DFT results

compound & space group & method & result \\
\hline
TlCu₂S₂ & I4/mmm, tetragonal & r²SCAN & phonon-limited resistivity at 300 K along the best direction in r2SCAN 33.11 μΩ cm \\
Mg₂PdPt₄Zn₃ & Pmmm, orthorhombic & r²SCAN & phonon-limited resistivity at 300 K along the best direction in r2SCAN 2.93 μΩ cm; ratio of the highest to the lowest resistivity by direction in r2SCAN 2.28; phonon-limited resistivity at 77 K by Ziman's formula in r2SCAN 0.76 μΩ cm; rise of the phonon-limited resistivity with temperature at 300 K in r2SCAN 0.353 % per K; Drude lifetime of the electrons at 300 K in r2SCAN 29.0 fs; plasma energy in r2SCAN 6.47 eV \\